Simulation summary

LiRh3 [Imm2], (010) top surface, current in that plane and perpendicular to [100], single crystal with fully diffuse surfaces by r2SCAN + a Boltzmann size-effect model (remark: not checked against measurements; its bulk resistivity comes from a calculation that missed its lab check) => resistivity at 295 K for a film thickness of 5 nm 16.0 μΩ·cm, resistivity at 295 K for a film thickness of 10 nm 14.1 μΩ·cm, resistivity at 295 K for a film thickness of 20 nm 13.1 μΩ·cm
AlLuSi [Cmcm], (010) top surface, current in that plane and perpendicular to [100], single crystal with fully diffuse surfaces by r2SCAN + a Boltzmann size-effect model (remark: not checked against measurements; its bulk resistivity comes from a calculation that missed its lab check) => resistivity at 295 K for a film thickness of 5 nm 21.0 μΩ·cm, resistivity at 295 K for a film thickness of 10 nm 17.6 μΩ·cm, resistivity at 295 K for a film thickness of 20 nm 15.6 μΩ·cm
AuNi2Sn4 [R-3m], averaged over orientations, single crystal with fully diffuse surfaces by PBEsol + a Boltzmann size-effect model (remark: not checked against measurements; its bulk resistivity comes from a calculation that missed its lab check) => resistivity at 295 K for a film thickness of 5 nm 26.0 μΩ·cm, resistivity at 295 K for a film thickness of 10 nm 19.1 μΩ·cm, resistivity at 295 K for a film thickness of 20 nm 15.3 μΩ·cm, resistivity at 295 K for a film thickness of 50 nm 13.0 μΩ·cm